Computed values

With r²SCAN+rVV10 on rescaled PBEsol geometries, we obtain for the (3-1-20) face of hexagonal ruthenium [P63/mmc] (miscut from (10-10), no reconstruction, short first interlayer spacing on the terrace, lowest-energy step-edge termination (PBEsol), minimum coordination number 7 at Ru) (remark: not checked against measurements; run without spin, though a magnetic state lies lower) a surface energy σ of 3.96 J m-2.